Simulation summary

Zr5SnSb3 (P63/mcm) by r2SCAN -> ωp 2.89 eV, rms Fermi velocity ⟨v_F²⟩^(1/2) 3.29 ×10⁵ m/s, bulk resistivity × electron mean free path 21.8 ×10⁻¹⁶ Ω m², minimum plasma frequency 2.66 eV, largest principal plasma frequency 3.31 eV, product of resistivity and electron mean free path along the most favourable axis 19.2 ×10⁻¹⁶ Ω m²
monoclinic V-Mn-Fe compound V8Mn2Fe (C2/m) by r2SCAN -> ωp 4.33 eV, rms Fermi velocity ⟨v_F²⟩^(1/2) 4.10 ×10⁵ m/s, bulk resistivity × electron mean free path 12.0 ×10⁻¹⁶ Ω m², minimum plasma frequency 4.15 eV, largest principal plasma frequency 4.51 eV, product of resistivity and electron mean free path along the most favourable axis 11.1 ×10⁻¹⁶ Ω m²
tetragonal Ni-Rh-Pt compound NiRhPt2 (I4/mmm) by r2SCAN -> ωp 5.50 eV, rms Fermi velocity ⟨v_F²⟩^(1/2) 3.73 ×10⁵ m/s, bulk resistivity × electron mean free path 7.29 ×10⁻¹⁶ Ω m², minimum plasma frequency 4.56 eV, largest principal plasma frequency 5.91 eV, product of resistivity and electron mean free path along the most favourable axis 6.47 ×10⁻¹⁶ Ω m²
tetragonal SrPt2GeSi (P4/nmm) by r2SCAN -> ωp 4.84 eV, rms Fermi velocity ⟨v_F²⟩^(1/2) 6.47 ×10⁵ m/s, bulk resistivity × electron mean free path 13.9 ×10⁻¹⁶ Ω m², minimum plasma frequency 1.88 eV, largest principal plasma frequency 5.78 eV, product of resistivity and electron mean free path along the most favourable axis 9.77 ×10⁻¹⁶ Ω m²
orthorhombic Ba-Zn-Ga compound BaZn2Ga (Amm2) by r2SCAN -> ωp 3.74 eV, rms Fermi velocity ⟨v_F²⟩^(1/2) 5.30 ×10⁵ m/s, bulk resistivity × electron mean free path 20.2 ×10⁻¹⁶ Ω m², minimum plasma frequency 3.08 eV, largest principal plasma frequency 4.09 eV, product of resistivity and electron mean free path along the most favourable axis 17.5 ×10⁻¹⁶ Ω m²
tetragonal La-Ni-In compound LaNiIn5 (P4/mmm) by r2SCAN -> ωp 5.12 eV, rms Fermi velocity ⟨v_F²⟩^(1/2) 7.10 ×10⁵ m/s, bulk resistivity × electron mean free path 14.3 ×10⁻¹⁶ Ω m², minimum plasma frequency 4.42 eV, largest principal plasma frequency 5.43 eV, product of resistivity and electron mean free path along the most favourable axis 13.0 ×10⁻¹⁶ Ω m²
tetragonal Ti-Mo-Pt compound Ti5MoPt4 (P4/mmm) by r2SCAN -> ωp 3.94 eV, rms Fermi velocity ⟨v_F²⟩^(1/2) 3.11 ×10⁵ m/s, bulk resistivity × electron mean free path 11.4 ×10⁻¹⁶ Ω m², minimum plasma frequency 2.92 eV, largest principal plasma frequency 4.36 eV, product of resistivity and electron mean free path along the most favourable axis 9.35 ×10⁻¹⁶ Ω m²
rhombohedral SrPd2Ge (strontium palladium germanide) (R-3m) by r2SCAN -> ωp 6.24 eV, rms Fermi velocity ⟨v_F²⟩^(1/2) 8.23 ×10⁵ m/s, bulk resistivity × electron mean free path 11.1 ×10⁻¹⁶ Ω m², minimum plasma frequency 2.29 eV, largest principal plasma frequency 7.48 eV, product of resistivity and electron mean free path along the most favourable axis 7.87 ×10⁻¹⁶ Ω m²
orthorhombic Ca2RhIrGe2 (calcium rhodium iridium germanide) (Ibam) by r2SCAN -> ωp 2.84 eV, rms Fermi velocity ⟨v_F²⟩^(1/2) 3.78 ×10⁵ m/s, bulk resistivity × electron mean free path 24.7 ×10⁻¹⁶ Ω m², minimum plasma frequency 2.72 eV, largest principal plasma frequency 2.92 eV, product of resistivity and electron mean free path along the most favourable axis 23.5 ×10⁻¹⁶ Ω m²
hexagonal Y-Ni-In-Ga compound Y3NiIn2Ga3 (P-62m) by r2SCAN -> ωp 2.88 eV, rms Fermi velocity ⟨v_F²⟩^(1/2) 4.16 ×10⁵ m/s, bulk resistivity × electron mean free path 27.8 ×10⁻¹⁶ Ω m², minimum plasma frequency 2.12 eV, largest principal plasma frequency 3.19 eV, product of resistivity and electron mean free path along the most favourable axis 24.5 ×10⁻¹⁶ Ω m²
monoclinic NiPt2Se6 (nickel platinum selenide) (C2/m) by r2SCAN+rVV10 -> ωp 0.72 eV, rms Fermi velocity ⟨v_F²⟩^(1/2) 1.99 ×10⁵ m/s, bulk resistivity × electron mean free path 202 ×10⁻¹⁶ Ω m², minimum plasma frequency 0.65 eV, largest principal plasma frequency 0.81 eV, product of resistivity and electron mean free path along the most favourable axis 151 ×10⁻¹⁶ Ω m²
tetragonal Cu-Sn compound CuSn2 (I4/mcm) by r2SCAN -> ωp 7.68 eV, rms Fermi velocity ⟨v_F²⟩^(1/2) 11.3 ×10⁵ m/s, bulk resistivity × electron mean free path 9.79 ×10⁻¹⁶ Ω m², minimum plasma frequency 7.54 eV, largest principal plasma frequency 7.74 eV, product of resistivity and electron mean free path along the most favourable axis 9.56 ×10⁻¹⁶ Ω m²